Computed values

1. La2 S1 Te2 (R-3m): rVV10 volume 35.8 Å³ per atom
2. Au1 In1 Te2 (I-42d): DFT-HSE06 energy of formation -0.33 eV per atom